DFT results

crystal; symmetry; case; functional; remark; result
La2AgGa2; P4/mbm; (100) surface, 14.2 Å film; LDA; -; density of states within about 0.2 eV of the Fermi level 1.034 states/eV per atom
Ni4Al; I4/m; (001) surface, 3.5 Å film; MVS; -; density of states within about 0.2 eV of the Fermi level 1.500 states/eV per atom
AlPtCoIr; P4mm, #99; -; r2SCAN; -; "density of states within about 0.2 eV of the Fermi level 0.502 states/eV per atom; mean Fermi velocity 4.351 10⁵ m/s; spin polarisation near the Fermi level -40.65 %; largest spin moment on one atom 2.183 μB"
Ga3ZnY4; Imm2, #44; (010)-oriented surface, 10.7 Å thick; r2SCAN; -; density of states within about 0.2 eV of the Fermi level 0.944 states/eV per atom
Hf2Si; -; (10-10) thin film, ~12 Å thick, outermost Hf replaced by Ta; rev-vdW-DF2; -; density of states within about 0.2 eV of the Fermi level 0.807 states/eV per atom
Al4Pt2Mn; R-3m, #166; (0001)-oriented surface, 13.5 Å thick; BEEF-vdW; -; "density of states within about 0.2 eV of the Fermi level 0.491 states/eV per atom; spin polarisation near the Fermi level -68.94 %; largest spin moment on one atom 2.306 μB"
Au4PdCa5; P4/mmm, #123; (110)-oriented surface, 5.0 Å thick; HSE06; -; density of states within about 0.2 eV of the Fermi level 0.474 states/eV per atom
Mg4Ir2GeSi; P-6m2; (11-20) surface, 6.3 Å film; HSE06; doubtful; density of states within about 0.2 eV of the Fermi level 0.398 states/eV per atom
Sn2Ti3N5; C2/m, #12; (100)-oriented surface, 5.0 Å thick; PBEsol; -; density of states within about 0.2 eV of the Fermi level 0.234 states/eV per atom
CuY3Mg3Ge2; P-62m, #189; -; MS-PBEl; doubtful; density of states within about 0.2 eV of the Fermi level 0.271 states/eV per atom
Cu7Au3; C2/m, #12; (100)-oriented surface, 19.9 Å thick; HSE06; -; density of states within about 0.2 eV of the Fermi level 0.199 states/eV per atom
USbTe; P4/nmm, #129; (100)-oriented surface, 8.5 Å thick; r2SCAN; -; "density of states within about 0.2 eV of the Fermi level 0.792 states/eV per atom; spin polarisation near the Fermi level 61.18 %; largest spin moment on one atom 2.626 μB"
TiTaNbRu3; P4mm; (110) surface, 4.3 Å film; PBEsol; -; density of states within about 0.2 eV of the Fermi level 0.809 states/eV per atom
InTi3; Pm-3m, #221; (111)-oriented surface, 7.1 Å thick; vdW-DF3-opt2; -; density of states within about 0.2 eV of the Fermi level 2.124 states/eV per atom
RbO2; C2/c; (010) surface, 9.0 Å film; TASK; -; density of states within about 0.2 eV of the Fermi level 1.850 states/eV per atom
Au3Mn; -; (100) thin film, ~8 Å thick, outermost Au replaced by Pd; HSE12s; -; "density of states within about 0.2 eV of the Fermi level 0.276 states/eV per atom; spin polarisation near the Fermi level -7.31 %; largest spin moment on one atom 4.696 μB"